Calculated properties

Crystal	Symmetry	System	Theory	Remark	Result	lab value
RuIr2Te6	C2/m, monoclinic	temperature: 300	Boltzmann equation in the hybrid HSE06	without scattering by electrons; metallic, and in good metals electrons carry most of the heat; the lattice part leaves out scattering by electrons, so may be too high	direction-averaged lattice thermal conductivity κ_lat at room temperature from the HSE06 phonon BTE 17.26 W/m·K; lowest directional lattice thermal conductivity at room temperature from the Boltzmann transport equation with HSE06 9.38 W/m·K; max-to-min anisotropy ratio of the phonon thermal conductivity at room temperature from HSE06 BTE calculations 3.20	-
LuTiTaO6	P21/c	temperature: 300	Boltzmann equation in the hybrid HSE06	-	direction-averaged lattice thermal conductivity κ_lat at room temperature from the HSE06 phonon BTE 3.02 W/m·K; lowest directional lattice thermal conductivity at room temperature from the Boltzmann transport equation with HSE06 2.38 W/m·K; max-to-min anisotropy ratio of the phonon thermal conductivity at room temperature from HSE06 BTE calculations 1.69; mean relative phonon linewidth at room temperature (BTE, HSE06) 2.12 %; proportion of lattice thermal conductivity due to interband phonon tunnelling at room temperature (Boltzmann transport, HSE06) 17.22 %	-
InP3O9	P-1	temperature: 300	Boltzmann equation in the hybrid HSE06	-	direction-averaged lattice thermal conductivity κ_lat at room temperature from the HSE06 phonon BTE 2.68 W/m·K; lowest directional lattice thermal conductivity at room temperature from the Boltzmann transport equation with HSE06 2.49 W/m·K; max-to-min anisotropy ratio of the phonon thermal conductivity at room temperature from HSE06 BTE calculations 1.17; mean relative phonon linewidth at room temperature (HSE06) 2.3 %; off-diagonal share of the phonon thermal conductivity at room temperature calculated with HSE06 12.5 %	-
MgGeP2	I-42d, tetragonal	temperature: 300	Boltzmann equation in the hybrid HSE06	-	direction-averaged lattice thermal conductivity κ_lat at room temperature from the HSE06 phonon BTE 24.23 W/m·K; lowest directional lattice thermal conductivity at room temperature from the Boltzmann transport equation with HSE06 23.17 W/m·K; max-to-min anisotropy ratio of the phonon thermal conductivity at room temperature from HSE06 BTE calculations 1.14; mean relative phonon linewidth at room temperature (BTE, HSE06) 0.67 %; proportion of lattice thermal conductivity due to interband phonon tunnelling at room temperature (Boltzmann transport, HSE06) 0.88 %	-
NdBiO2Br2	P4/nmm	temperature: 300	Boltzmann equation in the hybrid HSE06+D3	relaxed again to a c axis 9% shorter than its try's	direction-averaged lattice thermal conductivity κ_lat at room temperature from the HSE06 phonon BTE 2.83 W/m·K; mean relative phonon linewidth at room temperature (HSE06) 3.1 %; off-diagonal share of the phonon thermal conductivity at room temperature calculated with HSE06 6.11 %	-
Sr3Ge2O7	I4/mmm	temperature: 300	Boltzmann equation in the hybrid HSE06	-	direction-averaged lattice thermal conductivity κ_lat at room temperature from the HSE06 phonon BTE 7.38 W/m·K; lowest directional lattice thermal conductivity at room temperature from the Boltzmann transport equation with HSE06 4.80 W/m·K; max-to-min anisotropy ratio of the phonon thermal conductivity at room temperature from HSE06 BTE calculations 1.81; mean relative phonon linewidth at room temperature (BTE, HSE06) 2.50 %; proportion of lattice thermal conductivity due to interband phonon tunnelling at room temperature (Boltzmann transport, HSE06) 7.00 %	-
Ti3GeO8	P2/m	temperature: 300, grain: 20	Boltzmann equation in the hybrid HSE06	-	direction-averaged lattice thermal conductivity κ_lat at room temperature from the HSE06 phonon BTE 5.63 W/m·K; lowest directional lattice thermal conductivity at room temperature from the Boltzmann transport equation with HSE06 3.89 W/m·K; max-to-min anisotropy ratio of the phonon thermal conductivity at room temperature from HSE06 BTE calculations 2.14; mean relative phonon linewidth at room temperature (BTE, HSE06) 5.90 %; proportion of lattice thermal conductivity due to interband phonon tunnelling at room temperature (Boltzmann transport, HSE06) 18.83 %; isotropically averaged κph for 20 nm grains at room temperature at the HSE06 level 3.87 W/m·K	-
Gd2MoO6	P2_12_12_1, orthorhombic	temperature: 300	Boltzmann equation in the hybrid HSE06	without scattering by spins	direction-averaged lattice thermal conductivity κ_lat at room temperature from the HSE06 phonon BTE 2.64 W/m·K; smallest eigenvalue of the HSE06 κl tensor at room temperature 2.54 W/m·K; max-to-min anisotropy ratio of the phonon thermal conductivity at room temperature from HSE06 BTE calculations 1.07	-
Ba6ZrO8	Fm-3m	temperature: 300	Boltzmann equation in the hybrid HSE06	-	direction-averaged lattice thermal conductivity κ_lat at room temperature from the HSE06 phonon BTE 1.67 W/m·K; lowest directional lattice thermal conductivity at room temperature from the Boltzmann transport equation with HSE06 1.67 W/m·K; max-to-min anisotropy ratio of the phonon thermal conductivity at room temperature from HSE06 BTE calculations 1.00; mean relative phonon linewidth at room temperature (BTE, HSE06) 6.70 %; proportion of lattice thermal conductivity due to interband phonon tunnelling at room temperature (Boltzmann transport, HSE06) 24.00 %	-
ordered CdSnSb1.5As0.5	C2, monoclinic	temperature: 300	Boltzmann equation in the hybrid HSE06	without scattering by electrons	direction-averaged lattice thermal conductivity κ_lat at room temperature from the HSE06 phonon BTE 5.43 W/m·K; lowest directional lattice thermal conductivity at room temperature from the Boltzmann transport equation with HSE06 5.23 W/m·K; max-to-min anisotropy ratio of the phonon thermal conductivity at room temperature from HSE06 BTE calculations 1.08	-
zircon-type ZrSiO4	-	temperature: 300	Boltzmann equation in the hybrid HSE06	-	direction-averaged lattice thermal conductivity κ_lat at room temperature from the HSE06 phonon BTE 20.84 W/m·K; lowest directional lattice thermal conductivity at room temperature from the Boltzmann transport equation with HSE06 19.43 W/m·K; max-to-min anisotropy ratio of the phonon thermal conductivity at room temperature from HSE06 BTE calculations 1.22; mean relative phonon linewidth at room temperature (BTE, HSE06) 0.90 %; proportion of lattice thermal conductivity due to interband phonon tunnelling at room temperature (Boltzmann transport, HSE06) 2.00 %	thermal conductivity = 6.1 W/(m K) (zircon, ceramic)
Y2O2Te	C2/c	temperature: 300	Boltzmann equation in the hybrid HSE06	-	direction-averaged lattice thermal conductivity κ_lat at room temperature from the HSE06 phonon BTE 5.14 W/m·K; smallest eigenvalue of the HSE06 κl tensor at room temperature 2.53 W/m·K; max-to-min anisotropy ratio of the phonon thermal conductivity at room temperature from HSE06 BTE calculations 2.69; mean relative phonon linewidth at room temperature (BTE, HSE06) 1.79 %; proportion of lattice thermal conductivity due to interband phonon tunnelling at room temperature (Boltzmann transport, HSE06) 4.53 %	-